DFT results

iridium (Ir) [Fm-3m, No. 225], brittle cleavage along a (111) sheet of V solutes occupying Ir lattice sites, 3.91 V per nm² or 1 per 4 primitive cells of the plane, neutral cell, cut between atomic planes 2.22 Å apart by r2SCAN (remark: not checked against measurements) => change in work of separation per V solute atom vs. the undoped crystal, without surface relaxation 0.66 eV, σ_max of the rigid traction–separation curve 44.0 GPa, relative change in peak traction with respect to the pure crystal 3.6 %